DFT-PBEsol run on PtNi₂Cu₃ (space group R3̄m, No. 166) finished: formation energy = -0.03 eV/atom
HISS run on Ba₂AuIn₃Al₄ (space group P4̄m2, No. 115), Si_In center (4-fold site), dopant: Si, 16.7% (remark: doubtful) finished: DOS within ~0.4 eV of EF = 0.258 states/eV per atom
DFT-r2SCAN run on MgPb₇S₈ (space group C2/m, No. 12) finished: density = 7.010 g/cm3, mean nearest-neighbour (NN) spacing = 2.813 Å, lattice parameter a = 27.20 Å, lattice parameter b = 4.154 Å, c-axis lattice parameter = 7.283 Å, angle β between the conventional lattice vectors a and c = 94.64 deg
PBEsol+D3(BJ) run on HgGeSe (space group Pmn2₁, No. 31), (100) facet, 9.7 Å thick film finished: ionization energy = 4.72 eV
DFT-PBEsol run on YCu₃Ga₂ (space group P6₃/mmc, No. 194), (101̄0) facet, 3.5 Å thick film finished: DOS within ~0.2 eV of EF = 0.624 states/eV per atom
DFT-r2SCAN run on Pt6Pd5Ga (space group Immm) finished: DOS within ~0.4 eV of EF = 1.156 states/eV per atom
DFT-PBEsol run on In₅AlAs₃Sb₃ (space group Amm2, No. 38) finished: cell volume per atom = 24.4 Å3/atom
PET-OMat-S (machine-learned potential) run on TiBi₂ (space group Fddd, No. 70) finished: cell volume per atom = 24.6 Å3/atom
DFT-HSE06 run on Y₆SbTe₃S₂ (space group C2/m, No. 12) finished: DOS within ~0.4 eV of EF = 0.350 states/eV per atom
DFT-r2SCAN run on VPdNi₆ (space group P4/mmm, No. 123) finished: DOS within ~0.4 eV of EF = 1.075 states/eV per atom, spin polarization near the Fermi level = -40.88 %, maximum local spin moment = 0.448 μB
DFT-r2SCAN run on Ti₂W₂CN (space group I4̄m2, No. 119) finished: cell volume per atom = 12.4 Å3/atom
DFT-HSE06 run on güggenite (MgCu₂O₃), F_O center (4-fold site), 1-in-24 replacement (remark: doubtful: the cell isn't fully relaxed) finished: DOS within ~0.4 eV of EF = 0.239 states/eV per atom
EAM (force field) run on WMo₁₀ (space group C2/m, No. 12), (100) facet, 14.3 Å thick film finished: E_surf = 2.34 J/m^2
BLYP run on ZrTi₃V₂C₆ (space group C2/m, No. 12) finished: DOS within ~0.4 eV of EF = 0.372 states/eV per atom
DFT-HSE06 run on Zr2Sc16As6P9S3 (space group P1), far pair finished: DOS within ~0.4 eV of EF = 0.223 states/eV per atom
DFT-PBEsol run on RuRhFe₂P₄ (space group Pm, No. 6) finished: longitudinal sound speed in the polycrystalline material = 7.121 km/s, S-wave velocity of the polycrystalline material = 3.900 km/s, Debye temperature derived from elastic moduli = 563.0 K
DFT-HSE06 run on Sr₂Sn₃O₈ (space group C2/m, No. 12) finished: cell volume per atom = 14.9 Å3/atom
DFT-PBEsol run on AgAsO₃ (space group C2/m, No. 12), (110) facet, 16.3 Å thick film finished: conduction band minimum below the vacuum level = 5.53 eV
AM05 run on Co3PdNi6 (space group P21/m), (010) surface, 7.0 Å film finished: computed band gap Eg = 0.00 eV
HISS run on BaScAgS₂Se (space group Cmcm, No. 63) finished: computed Eg^dir = 2.444 eV, directional harmonic mean hole mass ⟨1/mh*⟩⁻¹ = 0.570 m₀
HISS+SOC run on BaMgPF (space group P4/nmm, No. 129), (101) facet, 7.8 Å thick film finished: computed Eg^dir = 2.484 eV
HISS run on MoP (space group P3m1, No. 156), Al_Mo center, 1-in-18 replacement finished: DOS within ~0.4 eV of EF = 0.295 states/eV per atom
DFT-r2SCAN run on TlCdCrCl₆ (space group P312, No. 149), (112̄0) facet, 9.7 Å thick film finished: net magnetic moment μ = 0.33 μ_B/atom
DFT-PBEsol run on ordered Sr₀.₅Ca₀.₅Si₂ (space group P3̄m1, No. 164) finished: DOS within ~0.4 eV of EF = 0.222 states/eV per atom
DFT-PBEsol run on TiCuAl₆ (space group Cmmm, No. 65), neutral Cu_Ti center, 32-atom host supercell, chemical potentials taken from the elemental phases finished: E_f = 1.64 eV
DFT (LDA) run on Pt₇Ag₅ (space group C2/m, No. 12), (001) facet, 13.7 Å thick film (remark: doubtful: it includes the strain energy of another functional's geometry) finished: E_surf = 1.90 J/m^2
r²SCAN+D3(BJ) run on TaTi₂SnSe₈ (space group P3m1, No. 156), neutral V_Se center (site 2 of 8), 36-atom host supercell, chemical potentials taken from the elemental phases finished: E_f = 1.37 eV
DFT-PBEsol run on NbMnIrAl (space group F4̄3m, No. 216), (110) facet, 6.4 Å thick film finished: E_surf = 2.47 J/m^2
PBEsol+DMFT run on Pd₃NiSb₈ (space group R3̄, No. 148) finished: maximum long-time d-shell magnetic moment in the paramagnetic phase = 0.027 μB, largest instantaneous d-shell magnetic moment = 1.000 μB
DFT-r2SCAN run on RuAl₃ (space group P4₂/mnm, No. 136), Si_Al center (9-fold site), 1-in-24 replacement finished: lattice parameter a = 6.488 Å, c-axis lattice parameter = 6.510 Å, ⟨dNN⟩ (dopant site, 9-fold coordination) = 2.768 Å, relative change in mean atomic volume = -0.709 %
optPBE-vdW run on PtPd3Bi8 (space group R-3), neutral Bi interstitial, 24-atom cell, from the pure elements (remark: doubtful: it includes the strain energy of another functional's geometry) finished: E_f = 2.09 eV
DFT-HSE06 run on CaLa₂Cu₄Si₄ (space group Immm, No. 71) finished: DOS within ~0.4 eV of EF = 0.326 states/eV per atom